crystal & system & method & remark & log10 of the Ru(0001)/SiOCH uptake rate ratio at 250 °C & log10 of the Ru(0001)/SiOCH uptake rate ratio at 350 °C \\
\hline
bare Ru(0001) vs. methylated a-SiO2 as a SiOCH model (2.8 nm⁻² Si-CH3, 1.4 nm⁻² OH) & initial uptake of bis(ethylcyclopentadienyl)ruthenium after the inhibitor 1,2-ethanedithiol (100 Pa; a layer with a one-molecule gap in each cell wherever it stays), gas-phase precursor at a pressure of 10 Pa & transition-state theory on r2SCAN+rVV10 (no better than guessing on published processes) & this method missed its lab check on sticking probabilities; first steps on ideal surfaces, not a film's selectivity; one patch of a glass that a learned potential made; the slab may have a lower form; this approach missed its lab check on selectivity; uptake on Ru(0001) may be too high; uptake on SiOCH may be too high & 18.6 & 15.6 \\